Calculated properties

c-BP, Ni in an interstitial position (Ni_i) by hybrid DFT (HSE06) (remark: a lower state may be missing; less sure for a partly filled d or f shell; this method missed its lab check) => trap level Et − Ev (+/0) 0.24 eV, donor ionization energy (+/0) 1.72 eV